DFT results

When CuFeGe2O6 [C2/c] is calculated with r2SCAN+U, the shear modulus is 36 GPa and the Young's modulus is 95 GPa.